rev-vdW-DF2 gives Pt-substituted Ru(10-10) (one host atom replaced in the top layer) a vertical offset of Pt above the highest atoms of the clean substrate of 0.06 Å, a Pt displacement from the ideal lattice site of 0.06 Å, a d_min(Pt–Ru) of 2.66 Å, an atoms-in-molecules (AIM) charge of platinum of -0.49 e and a greatest distance moved by a host atom of 0.03 Å. rev-vdW-DF2 predicts that Pt-substituted Cu(110) (one host atom replaced in the top layer) has a vertical offset of Pt above the highest atoms of the clean substrate of 0.07 Å, a Pt displacement from the ideal lattice site of 0.07 Å, a d_min(Pt–Cu) of 2.55 Å, an atoms-in-molecules (AIM) charge of platinum of -0.56 e and a greatest distance moved by a host atom of 0.04 Å. rev-vdW-DF2 gives the Pt_Si defect in the topmost plane of the Si-terminated (10-12) surface of NbSi2 a vertical offset of Pt above the highest atoms of the clean substrate of 0.22 Å, a Pt displacement from the ideal lattice site of 0.24 Å, a d_min(Pt–Nb) of 2.68 Å, a d_min(Pt–Si) of 2.68 Å, an atoms-in-molecules (AIM) charge of platinum of -0.88 e and a greatest distance moved by a host atom of 0.11 Å. rev-vdW-DF2 gives Pt_Mo in MoSi2(112) (tetragonal, Si-terminated, site depth 5.0 Å) a vertical offset of Pt above the highest atoms of the clean substrate of -5.01 Å, a Pt displacement from the ideal lattice site of 0.03 Å, a d_min(Pt–Si) of 2.63 Å, a d_min(Pt–Mo) of 3.14 Å, an atoms-in-molecules (AIM) charge of platinum of -1.11 e and a greatest distance moved by a host atom of 0.27 Å. rev-vdW-DF2 gives Pt_W in WSi2(112) (tetragonal, Si-terminated, site depth 5.1 Å) a vertical offset of Pt above the highest atoms of the clean substrate of -5.08 Å, a Pt displacement from the ideal lattice site of 0.03 Å, a d_min(Pt–Si) of 2.64 Å, a d_min(Pt–W) of 3.17 Å, an atoms-in-molecules (AIM) charge of platinum of -1.06 e and a greatest distance moved by a host atom of 0.17 Å. rev-vdW-DF2 predicts that one Pt atom filling a single Co vacancy 0.1 Å beneath the Co/Si-terminated (100) facet of CoSi has a vertical offset of Pt above the highest atoms of the clean substrate of 0.14 Å, a Pt displacement from the ideal lattice site of 0.19 Å, a d_min(Pt–Si) of 2.40 Å, a d_min(Pt–Co) of 2.77 Å, an atoms-in-molecules (AIM) charge of platinum of -1.24 e and a greatest distance moved by a host atom of 0.13 Å. rev-vdW-DF2 predicts that platinum incorporated at one Al lattice site 5.4 Å beneath the Al3Ti(110) surface (Al-terminated) has a vertical offset of Pt above the highest atoms of the clean substrate of -5.37 Å, a Pt displacement from the ideal lattice site of 0.02 Å, a d_min(Pt–Al) of 2.66 Å, a d_min(Pt–Ti) of 2.86 Å, an atoms-in-molecules (AIM) charge of platinum of -2.77 e and a greatest distance moved by a host atom of 0.09 Å.